H₃PO₄-mediated Si–O bond hydrolysis in SiF₃–OSi(OH)₃ (SiO₂ cluster model) in water, microsolvated by 3 extra waters, 1 mol/L etchant, associative route
functional: ωB97M-V/SMD//B3LYP-D4
remark: this method missed its lab check
Gibbs energy barrier at 25 °C (largest rise from the reactants or any minimum reached first): 39.8 kJ/mol
log10 of the Eyring rate per bond in s⁻¹ (25 °C, 1 mol/L of etchant): 5.8
log10 of the second-order Eyring rate constant per bond in L mol⁻¹ s⁻¹ (25 °C, dilute limit): 5.8

SiH₂(OH)-Si(SiH₃)₃ + HO₂⁻ reaction in water (Si–Si bond oxidation, silicon cluster model), 3 extra explicit H2O, [etchant] = 1 M, multistep oxidation pathway
functional: PBE0-D3(BJ)/SMD//B3LYP-D4
remark: this method missed its lab check
Gibbs energy barrier at 25 °C (largest rise from the reactants or any minimum reached first): 45.3 kJ/mol
log10 of the Eyring rate per bond in s⁻¹ (25 °C, 1 mol/L of etchant): 4.9

aqueous cleavage of the Si-Si bond of SiH2(OH)-SiH2CH3 (a cluster model of carbon-doped silicon) by HF, microsolvated by 3 extra waters, 1 mol/L etchant, associative route
functional: DLPNO-CCSD(T)/CBS//B3LYP-D4 plus ωB97M-V/SMD solvation
remark: this method missed its lab check
Gibbs energy barrier at 25 °C (largest rise from the reactants or any minimum reached first): 114.9 kJ/mol
log10 of the Eyring rate per bond in s⁻¹ (25 °C, 1 mol/L of etchant): -7.3

aqueous cleavage of the Si-O bond of Si(OSi(OH)3)2F-OSi(OH)3 (a cluster model of SiO2) by HF, microsolvated by 3 extra waters, 1 mol/L etchant, associative route
functional: ωB97M-V/SMD//B3LYP-D4
remark: this method missed its lab check
Gibbs energy barrier at 25 °C (largest rise from the reactants or any minimum reached first): 53.0 kJ/mol
log10 of the Eyring rate per bond in s⁻¹ (25 °C, 1 mol/L of etchant): 3.5
log10 of the second-order Eyring rate constant per bond in L mol⁻¹ s⁻¹ (25 °C, dilute limit): 3.5